With rev-vdW-DF2//r²SCAN+rVV10, we obtain for the reaction Hf(py)2* + 4 F* → Hf vacancy + HfF4(py)2(g) (py = pyridine) at a top Hf atom (originally bonded to 6 F) on (100) surface of HfF$_4$ (1.52 nm² cell) (remark: not checked against measurements; a state may be metastable) a desorption energy (E$_{des}$) of the etch product of 3.23 eV.

With LC-ωPBE-D3(BJ)/SMD//B3LYP-D4 with no outer waters and a literature proton hydration energy, we obtain for the acid–base equilibrium [Hf(OH)(H$_2$O)$_7$]³⁺ ⇌ H⁺ + [Hf(OH)$_2$(H$_2$O)$_6$]²⁺ in aqueous medium (remark: the same calculation in ωB97M-V/SMD missed its lab check; the method's mean absolute error on like measurements is 4.1 log units) a dissociation constant (pKa, 25 °C) of 0.3.

Calculations on Al self-diffusion along the coherent interface of Al(111) with Ti-terminated TiN(111) (matched at 1:1 surface cells, rotated by 0°, TiN strained by -5.6% and -5.6%) with GGA-PBEsol (remark: the same calculation in r2SCAN missed its lab check; an idealized interface; may depend on the cell's width) yield a SIA formation energy of Al of 2.86 eV.

Calculations on outward diffusion of O at the Ni/Si-terminated NiSi(111) surface (axes b < a < c, the most weakly bound atom of an adsorbed layer of 5.2 O atoms/nm² (4 per cell), with the others left on the surface, from its most stable site up to 2.15 Å deep to that on the surface) with rev-vdW-DF2 (remark: not checked against measurements; the layer reconstructs the surface, and other reconstructions may be lower; the saddle leads to a state with a displaced host atom) yield an energy barrier for the entire pathway, neglecting zero-point vibrational energy of 0.65 eV.